hydroxylated (001) face of anatase-phase TiO2 bearing 4.7 terminal OH groups per square nanometer, adsorbed product of the step O-H* + Ti(NEtMe)4 → O-Ti(NEtMe)3* + HNEtMe, 0.78 nm⁻² coverage by r2SCAN on r2SCAN+rVV10 geometries (remark: the real surface's full reconstruction is left out; the product may have lower forms) → shift of the vacuum level by the adsorbate (relative to the adsorbate-free surface) -0.62 eV
F on O's site in amorphous Ga2O3, at an O site originally bonded to Ga at 1.86 Å, Ga at 1.94 Å, Ga at 2.05 Å, Ga at 2.08 Å by r2SCAN meta-GGA (remark: a learned potential made the glass; not checked against measurements; one site in one model; a lower form of another sort isn't counted) → Fermi level, counted upwards from the conduction band minimum, at which the ion takes two electrons and parts into a neutral O vacancy and a distant ion (charge +1) -0.22 eV
reactant complex (RC) for the ligand-exchange reaction IrHF5 + BH3 → IrH2F4 + BH2F in the gas phase, total spin 3/2 by PW6B95-D3(BJ)//ωB97X-D3(BJ) (remark: not checked against measurements; strong spin-orbit coupling is left out) → enthalpy at 298 K relative to the separated reactants -121.8 kJ/mol
(101)-oriented α-cristobalite SiO2 with 4.9 single surface silanol groups per square nanometer, etch step (*O)2SiCl2 + HCl(g) + H2O(g) → (*O)SiCl3 + *OH + H2O(g) (HCl breaking the Si-O back bond, with H2O as the proton's relay; once the site has reacted with 1 HCl), 1.63 nm² surface cell by rev-vdW-DF2//r2SCAN+rVV10 (remark: not checked against measurements) → reaction energy (from the separated reactants to the separated products) 0.57 eV, reaction energy (from the separated reactants to the separated products, at the best site found) -0.03 eV, reaction energy (from the separated reactants to the adsorbed products, before desorption) 0.00 eV
bare (111)-oriented gold surface, ordered monolayer of the alcohol C10H5F17O (R-OH → RO* + ½ H2, R = 1H,1H,2H,2H-perfluorodecyl) by rev-vdW-DF2 (remark: not checked against measurements; without the herringbone reconstruction; a small difference, which magnifies errors) → reaction energy per added molecule (on going from 2.29 to 2.75 per nm², negative if favourable) 0.2 eV, reaction energy per added molecule (on going from 2.75 to 3.43 per nm², negative if favourable) 0.2 eV
bare (110)-oriented molybdenum surface, C atom (in C5H5Co; bonded to H, 2 C and Co; one of 5 alike) of the adsorbed product of the step CoCp2 → Co(C5H5)* + C5H5*, 0.89 nm⁻² coverage by r2SCAN on r2SCAN+rVV10 geometries (remark: the product may have lower forms) → Bader charge of C (ground state) -0.14 e, Bader charge of C (with the core hole, counting its charge) -1.24 e, adsorbate's gain of Bader electrons with the core hole (which overstates the charge transfer) 0.78, range of the initial-state C 1s shifts over the like atoms (highest less lowest) 0.06 eV
4H-silicon carbide, P_Si–N_i center, 4H polytype, charge +1, C1 symmetry, local vibrational mode: the 4th highest of 4, in a phonon gap by r2SCAN meta-GGA → share of the mode's kinetic energy (on the defect's P) 0.05, share of the mode's kinetic energy (on a nearby Si) 0.04
S at the coincidence interface of Cu(111) with Mo(110), substituting on the most open Cu site, one solute atom per 1.11 nm², matched at 10:8 surface cells, rotated by 5.3°, Mo strained by 0.3% and -1.7% by r2SCAN meta-GGA (remark: not checked against measurements; an idealized interface, with no sites tried inside the Mo) → segregation energy from a substitutional site in bulk Cu (negative if bound) -0.71 eV
CH2CH(CH)O on Rh(100) by rev-vdW-DF2 → shortest bond from adsorbate C to surface Rh 1.99 Å, shortest bond from adsorbate O to surface Rh 2.04 Å, longest C-H bond length within the adsorbate 1.11 Å, longest C-C bond length within the adsorbate 1.52 Å, C-O bond length within the adsorbate 1.47 Å
corundum (aluminum oxide), Ca_Al, charge 0, spin 1/2, about C1 symmetry, nucleus: Al with 6 O at 1.80 to 2.03 Å, 1.96 Å from the atom with the most spin by PBEsol on HSE06 geometries → quadrupole coupling eQVzz/h of ²⁷Al 4.91 MHz, net spin on the atom (in its Voronoi cell) -0.005 electrons
gaseous RuH2(PF3)2, name: dihydridobis(trifluorophosphine)ruthenium by binary-encounter-Bethe (BEB) theory on Hartree-Fock orbitals with an ωB97M-V threshold (remark: not checked against measurements) → total electron-impact ionization cross section at 10 eV 0.105 Å²
rearranged bare β-Si3N4(0001) after HF adsorption to a coverage of 4.7 nm⁻², reaction HF(g) → HF(surface, split or whole), 1.50 nm² surface cell by r2SCAN+rVV10 (remark: not checked against measurements; a rebuilt layer, which a real surface needn't reach; its edge-sharing tetrahedra may be unusually reactive) → mean reaction energy (from zero up to this coverage) -4.14 eV, mean reaction energy (from 2.7 per nm² up to this coverage) -4.11 eV
CH3CH2OH* on Ir(111) at an EtCp precoverage of 1.9 nm⁻², surface cell area 1.61 nm² by rev-vdW-DF2 (remark: this method missed its lab check on clean surfaces) → adsorption energy (negative if bound) -0.68 eV
aluminum nitride (AlN), Ca_Al–Li_Al center, charge -2, spin 1/2, about Cs symmetry, nucleus: N with 2 Al at 1.83 Å, 1 Li at 2.07 Å and 1 Ca at 2.16 Å, with the most spin by r2SCAN on HSE06 geometries (remark: in a test radical the isotropic part was over 25% off the all-electron value) → isotropic ¹⁴N hyperfine coupling a 44.4 MHz, axial ¹⁴N hyperfine coupling b (A∥ = a + 2b) 35.1 MHz
the reaction OH* → H* + O* on Si/Ti-terminated Ti5Si3(0001) by rev-vdW-DF2 (remark: the program warned about an electronic state) → O-H distance in the transition state (breaking bond) 1.16 Å, magnitude of the transition state's imaginary frequency (rigid slab) 1014 cm-1, net Bader charge on the adsorbate in the transition state -0.96 e, zero-point correction to the forward barrier -0.16 eV
monoclinic hafnia, V_Hf–V_O center, O site, CN = 3 (Hf), d_avg = 2.08 Å, M = 0 μB (q = -2), 1 μB (q = -3), metastable at q = -3 by DD-r2SCAN (remark: such values missed their lab check) → vertical photoionization energy (electron release from charge -3) 2.44 eV